{"compound": "[CoF5(OH)]3- in aqueous media", "system": "octahedral, S = 2", "method": "B3LYP-D4/C-PCM with no outer waters", "remark": "a species may have a lower form", "shortest bond length from Co to F [Å]": 1.934, "longest bond length from Co to F [Å]": 2.017, "bond length from Co to hydroxide [Å]": 1.929}
{"compound": "CoF5(H2O)²⁻ (aq)", "system": "octahedral, S = 0", "method": "B3LYP-D4/C-PCM with no outer waters", "remark": "a species may have a lower form", "shortest bond length from Co to F [Å]": 1.849, "longest bond length from Co to F [Å]": 1.874, "bond length from Co to water [Å]": 1.981}